According to DFT (r2SCAN), monoclinic La2SiO5 (lanthanum oxyorthosilicate) (space group P21/c, monoclinic) has a percent change of axes for 1 percent of volume (a) of 0.14, a percent change of axes for 1 percent of volume (b) of 0.96 and a percent change of axes for 1 percent of volume (c) of -0.01.
At the DFT (r2SCAN) level, ZrNiP2 (space group P4/nmm) shows a percent change of axes for 1 percent of volume (a) of 0.34 and a percent change of axes for 1 percent of volume (c) of 0.31.